BaBeF4 in Pnma, (100) face, Ba-terminated, with F beneath, from the bulk band edges by r²SCAN => EA -1.48 eV